DFT results

* the gas-phase dissociative ionization e⁻ + MnCp(CO)2(NCMe) → MnCp(CO)2⁺ + MeCN + 2 e⁻, NCMe: acetonitrile: r2SCAN-D4//ωB97X-D3(BJ) (remark: not checked against measurements; a ground state's spin is unsure) thermochemical threshold at 0 K 8.53 eV
* gas-phase dissociative ionization e⁻ + Te(OH)(OtBu) → Te(OH) + OtBu⁺ (rearranged) + 2 e⁻: ωB97M-V//ωB97X-D3(BJ) (remark: not checked against measurements) thermochemical threshold at 0 K 8.24 eV